Computed values

DFT-r2SCAN run on elemental silicon in Fd3̄m, #227, ordered alloy with B substituting for 1 of 32 Si atoms, neutral Si31B cell of symmetry I-43m, in tension along [111], other stresses relaxed (remark: past the peak, where the crystal may have given way) finished: length of the most stretched Si–B bond at 17.2% tensile strain = 3.573 Å